[r2SCAN+rVV10] GaAs(100)-(2×2), ending in As dimers with one H each, etch step *AsH + HCl(g) → Cl (on 2 Ga) + *AsH-H (HCl splitting its H-Cl bond), 1.28 nm² surface cell: r(As-H) at the TS, bond formed = 1.72 Å, chlorine-hydrogen distance in the transition-state geometry, for the bond that breaks = 1.63 Å, minimum possible magnitude of the TS imaginary frequency = 358 cm⁻¹